Calculated properties

tetragonal La₃Zn₂₂ [I4₁/amd, #141] by r2SCAN+rVV10 => volumetric mass density 7.50 g cm⁻³, energy relative to competing phases -4 meV/atom, energy of cohesion 2.30 eV atom⁻¹, density of states at the Fermi level 0.29 per eV per atom